Task: estimate the DFT (PBEsol) result for SiSn (Cm).
Answer: heat of formation 0.13 eV per atom